First-principles data

beta-potassium ditelluride by HSE06 hybrid DFT → calculated band gap 1.45 eV